First-principles data

Task: estimate the PBEsol result for Al2CH2 in I-4m2, tetragonal.
Answer: m_h* (harmonic average over directions) 0.948 m_0

Task: estimate the HSE06@PBE result for ordered Hf0.75Zr0.25O2 in Amm2, orthorhombic (under uniaxial strain of -2% in the [001] direction).
Answer: calculated band gap E_g 6.24 eV